DFT results

an O vacancy near the interface of Al2O3 on Ge(001), 1.4 Å into the amorphous Al2O3 from interface 1, the upper (001) face of Ge against Al2O3, at a site bonded to 1 Al + 1 Ge by TASK (remark: one site in one model; includes a wider rearrangement of the stack; the carrier is trapped on other atoms nearby; not converged with the cell's size; a lower structure may be missing; the same calculation in HSE06 missed its lab check) → effective Hubbard correlation energy U of the defect at charge +1 -1.41 eV
near-interface Ge vacancy in SiO2/Si0.75Ge0.25(001) (Si0.75Ge0.25 pseudomorphic to Si), in the Si0.75Ge0.25, 6.3 Å away from interface 1, site bonded to 1 germanium and 3 silicon atoms by TASK (remark: one site in one model; a nearby site is lower; a lower state of another sort isn't counted; the same calculation in HSE06 missed its lab check) → effective Hubbard correlation energy U of the defect at charge 0 0.39 eV
interstitial H near the interface of Al2O3 on As-terminated In0.5Ga0.5As(001), 0.3 Å into the amorphous Al2O3 from interface 2, the lower As-terminated (001) face of In0.5Ga0.5As against Al2O3, bonded to 1 O at charge +1, bonded to 2 Al at charge -1 by HSE06 (remark: one site in one model; includes a wider rearrangement of the stack; the H stays a proton, with its electrons on the stack's own atoms; its depth differs with its charge; this method missed its lab check) → effective Hubbard correlation energy U of the defect at charge 0 -0.54 eV
an O vacancy near the interface of orthorhombic Hf0.5Zr0.5O2(100) on amorphous SiO2, 5.7 Å into the orthorhombic Hf0.5Zr0.5O2 from interface 2, at a site bonded to 2 Hf + 1 Zr by HISS (remark: one site in one model; the same calculation in HSE06 missed its lab check) → effective Hubbard correlation energy U of the defect at charge -1 -0.09 eV
Si-site vacancy near SiO2 on Si(001), model #3, 2.0 Å on the Si side of interface 2, site bonded to 4 Si atoms by r²SCAN (remark: one site in one model; a nearby site is lower; a lower state of another sort isn't counted; the defect moves or rebonds away from this site; includes a wider rearrangement of the stack; not converged with the cell's size; the same calculation in HSE06 missed its lab check) → effective Hubbard correlation energy U of the defect at charge +1 -1.35 eV
low-density amorphous InGaZnO4 (5.53 g/cm³) containing one interstitial O2 molecule, site bordering a void, geometry at charge 0: spin-triplet O2, both O atoms without metal bonds by HSE06 (relaxed in HSE06) (remark: a learned potential made the glass; not checked against measurements, and a related check on crystals missed; one site in one model) → effective correlation energy U_eff -0.46 eV
interstitial O in amorphous In-Ga oxide (In:Ga = 1:5), at a site where it rests at charge 0 as a peroxide ion, with O bonded to Ga at 1.94 Å, Ga at 1.95 Å, and O bonded to Ga at 1.94 Å by HSE06 (remark: a learned potential made the glass; not checked against measurements, and a related check on crystals missed; a single hole may be bound too weakly; one site in one model; includes a lasting rearrangement of the glass) → effective correlation energy U_eff -0.99 eV
interstitial H near the interface of amorphous Al2O3 on amorphous InGaZn4O7, 3.9 Å into the amorphous Al2O3 from interface 1, bonded to 1 O at charge +1, bonded to 2 Al at charge -1 by TASK (remark: one site in one model; the same calculation in HSE06 missed its lab check) → effective Hubbard correlation energy U of the defect at charge 0 -3.96 eV
Ga vacancy near the interface of Al2O3 on GaN(0001), 4.2 Å deep in GaN from interface 2, the N-polar (000-1) face of GaN in contact with Al2O3, 4-fold N coordinated by r²SCAN (remark: one site in one model; a broken-symmetry spin state; the same calculation in HSE06 missed its lab check) → effective Hubbard correlation energy U of the defect at charge 0 0.91 eV
V_O near the interface of m-ZrO2 (001) over amorphous SiO2, a-SiO2 side, 4.9 Å from interface 1, site with 2 Si nearest neighbors by HSE06 (remark: one site in one model; this method missed its lab check) → effective Hubbard correlation energy U of the defect at charge +1 -0.76 eV
a Ge dangling bond (backed by two Ge and one Si) near the interface of SiO2 on relaxed Si0.25Ge0.75(001), 0.5 Å into the Si0.25Ge0.75 from interface 2 by r²SCAN (remark: one site in one model; the same calculation in HSE06 failed its lab check on Si and SiC) → effective Hubbard correlation energy U of the defect at charge 0 0.68 eV
molecular O2 at an interstitial site in a-Ga2O3, site bordering a void, geometry at charge 0: spin-triplet O2, both O atoms without metal bonds by HISS (remark: a learned potential made the glass; not checked against measurements, and a related check on crystals missed; one site in one model) → effective correlation energy U_eff -0.04 eV
an O vacancy near the interface of amorphous Al2O3 on amorphous SiO2, 2.1 Å into the amorphous Al2O3 from interface 2, at a site bonded to 3 Al by HSE06 (remark: one site in one model; includes a wider rearrangement of the stack; this method missed its lab check) → effective Hubbard correlation energy U of the defect at charge 0 2.68 eV
self-trapped holes (a peroxide at charge +2) in amorphous In-Ga-Zn oxide (In:Ga:Zn = 4:1:1), on atoms within a few Å of an O site at the top of the valence band, originally bonded to Zn at 1.92 Å, Zn at 1.92 Å, In at 2.04 Å by HSE06 (remark: a learned potential made the glass; not checked against measurements, and a related check on crystals missed; a single hole may be bound too weakly; one site in one model; includes a lasting rearrangement of the glass) → effective correlation energy U_eff -0.82 eV
interstitial oxygen in amorphous indium zinc oxide (In:Zn = 1:1), averaged across sites by HSE06 (relaxed in HSE06) (remark: a learned potential made the glass; not checked against measurements, and a related check on crystals missed; the sites that gave a value needn't be typical) → effective correlation energy U_eff -0.76 eV
an O vacancy near the interface of amorphous La2O3 on amorphous HfO2, 3.5 Å into the amorphous La2O3 from interface 2, at a site bonded to 4 La by r²SCAN (remark: one site in one model; a lower electronic state wasn't relaxed; a nearby site is lower; a lower state of another sort isn't counted; includes a wider rearrangement of the stack; not converged with the cell's size; a lower structure may be missing; the same calculation in HSE06 missed its lab check) → effective Hubbard correlation energy U of the defect at charge +1 0.24 eV
an O vacancy near the interface of Al2O3 on 4H-SiC(0001), 1.8 Å into the amorphous Al2O3 from interface 2, the C face, (000-1), of 4H-SiC against Al2O3, at a site bonded to 3 Al by r²SCAN (remark: one site in one model; not converged with the cell's size; the same calculation in HSE06 missed its lab check) → effective Hubbard correlation energy U of the defect at charge -1 0.54 eV
N on O's site in amorphous In2O3, at an O site originally bonded to In at 2.10 Å, In at 2.18 Å, In at 2.21 Å, In at 2.22 Å by HISS (remark: a learned potential made the glass; not checked against measurements, and a related check on crystals missed; a single hole may be bound too weakly; one site in one model) → effective correlation energy U_eff -0.34 eV
interstitial oxygen in amorphous indium gallium oxide (In:Ga = 3:1), site optimized at q = 0 to a peroxide unit, with In neighbors 2.09 and 2.23 Å from one O and 2.20 and 2.22 Å from the other by DD-PBE0 (remark: a learned potential made the glass; not checked against measurements, and a related check on crystals missed; a single hole may be bound too weakly; one site in one model) → effective correlation energy U_eff -0.80 eV
an interstitial O2 molecule in amorphous In-Ga-Zn oxide (In:Ga:Zn = 10:1:1), at a site beside a void where it rests at charge 0 as a triplet O2 molecule, with O bonded to In at 2.64 Å, and O bonded to no metal by HSE06 (relaxed in HSE06) (remark: a learned potential made the glass; not checked against measurements, and a related check on crystals missed; one site in one model; includes a lasting rearrangement of the glass) → effective correlation energy U_eff -0.09 eV
amorphous indium zinc oxide (2:1 In:Zn) with one O replaced by N, in place of an O atom that was bonded to two Zn (1.96, 2.04 Å) and two In (2.13, 2.20 Å) by HSE06 (remark: a learned potential made the glass; not checked against measurements, and a related check on crystals missed; a single hole may be bound too weakly; one site in one model) → effective correlation energy U_eff -0.16 eV
(O2)_i in amorphous In–Ga–Zn–O (In:Ga:Zn = 5:1:6), at a site beside a void where it rests at charge 0 as a triplet O2 molecule, with O bonded to Zn at 2.33 Å, and O bonded to In at 2.56 Å by DD-PBE0 (remark: a learned potential made the glass; not checked against measurements, and a related check on crystals missed; one site in one model; includes a lasting rearrangement of the glass) → effective correlation energy U_eff 0.45 eV
oxygen interstitial (O_i) in a-In-Ga-Zn-O with In:Ga:Zn = 2:3:1, at a site where it rests at charge 0 as a peroxide ion, with O bonded to Ga at 2.06 Å, Ga at 2.24 Å, In at 2.28 Å, and O bonded to In at 2.19 Å, In at 2.45 Å by HSE06 (remark: a learned potential made the glass; not checked against measurements, and a related check on crystals missed; a single hole may be bound too weakly; one site in one model) → effective correlation energy U_eff -0.71 eV
(O2)_i in amorphous In–Ga–Zn–O (In:Ga:Zn = 3:1:2), void-adjacent site, q = 0 geometry: triplet O2, d(O–In) = 2.59 Å, no metal bond on the second O by HISS (remark: a learned potential made the glass; not checked against measurements, and a related check on crystals missed; one site in one model) → effective correlation energy U_eff 0.48 eV
an interstitial O2 molecule in amorphous In-Ga-Zn oxide (In:Ga:Zn = 1:2:1), at a site beside a void where it rests at charge 0 as a triplet O2 molecule, with O bonded to no metal, and O bonded to no metal by HISS (remark: a learned potential made the glass; not checked against measurements, and a related check on crystals missed; one site in one model; includes a lasting rearrangement of the glass) → effective correlation energy U_eff -0.20 eV
V_O near the a-SiO2/a-InGaZnO4 interface, a-SiO2 side, 4.1 Å from interface 1, site with 2 Si nearest neighbors by HSE06 (remark: one site in one model; not converged with the cell's size; this method missed its lab check) → effective Hubbard correlation energy U of the defect at charge +1 -0.64 eV
STHs (O-O peroxide defect, q = +2) in a-Ga-Zn-O (Ga/Zn = 5/1), on atoms within a few Å of an O site at the VBM, initially bonded to Ga (1.81 Å), Zn (1.88 Å) and Zn (1.96 Å) by HISS (remark: a learned potential made the glass; not checked against measurements, and a related check on crystals missed; a single hole may be bound too weakly; one site in one model) → effective correlation energy U_eff 0.41 eV
N vacancy near the interface of Si3N4 on the polar faces of Al0.25Ga0.75N, interface 2, Al0.25Ga0.75N (000-1) (N face)/amorphous Si3N4, d = 4.0 Å into the Si3N4, site bonded to 3 Si atoms by HSE06 (remark: one site in one model; the defect moves or rebonds away from this site; this method missed its lab check) → effective Hubbard correlation energy U of the defect at charge 0 -1.06 eV
substitutional N at the O site in a-InGaZnO with In:Ga:Zn = 1:4:1, arithmetic mean of 3 sites, each with 1 In and 2 Ga adjacent to the replaced O atom by HSE06 (remark: a learned potential made the glass; not checked against measurements, and a related check on crystals missed; a single hole may be bound too weakly) → effective correlation energy U_eff 0.58 eV
a C dangling bond (backed by three Si) near the interface of SiO2 on 4H-SiC(11-20), 0.9 Å into the 4H-SiC from interface 2 by TASK (remark: one site in one model; the same calculation in HSE06 failed its lab check) → effective Hubbard correlation energy U of the defect at charge 0 1.80 eV
interstitial H near the interface of HfO2 on In-terminated InP(001), 0.1 Å into the amorphous HfO2 from interface 2, the lower cation-terminated (001) face of InP against HfO2, bonded to 1 O at charge +1, bonded to 1 O at charge -1 by r²SCAN (remark: one site in one model; includes a wider rearrangement of the stack; the H stays a proton, with its electrons on the stack's own atoms; the same calculation in HSE06 missed its lab check) → effective Hubbard correlation energy U of the defect at charge 0 -0.68 eV
near-interface H interstitial at coherently strained Al0.25Ga0.75N on GaN(0001), interface 2: Al0.25Ga0.75N on the (000-1) N-terminated face of GaN, site 2.5 Å into the GaN, bonded to 1 N at q = +1, to 3 Ga at q = -1 by HSE06 (remark: one site in one model; this method missed its lab check) → effective Hubbard correlation energy U of the defect at charge 0 -1.72 eV